First-principles data

## Be₂ZnS₃ [Imm2, no. 44], carriers: holes
full matrix elements in PBEsol, on HSE06's bands results
hole mobility calculated with full matrix elements: 68 cm² V⁻¹ s⁻¹

## Al₂Mg₂Se₄S [P3̄m1, no. 164]
full matrix elements in PBEsol, on HSE06's bands results
hole mobility calculated with full matrix elements: 26 cm² V⁻¹ s⁻¹

## WB₂Se₂S₂ [P3m1, no. 156], carriers: holes
full matrix elements in PBEsol, on HSE06's bands results
hole mobility calculated with full matrix elements: 620 cm² V⁻¹ s⁻¹

## zinc-blende ZnS [F-43m], carriers: holes
full matrix elements in PBEsol, on HSE06's bands results
hole mobility calculated with full matrix elements: 48 cm² V⁻¹ s⁻¹

## cubic BP, carriers: holes
full matrix elements in PBEsol, on HSE06's bands results
hole mobility calculated with full matrix elements: 1100 cm² V⁻¹ s⁻¹

## CsAu3S2 [P-3m1], carriers: holes
full matrix elements in PBEsol, on HSE06's bands results
hole mobility calculated with full matrix elements: 43 cm² V⁻¹ s⁻¹